| Formula | Space group | Method | Net magnetic moment [μB/atom] |
|---|---|---|---|
| orthorhombic Ti4SiC2 | Cmcm, orthorhombic | DFT (r2SCAN) | 0.00 |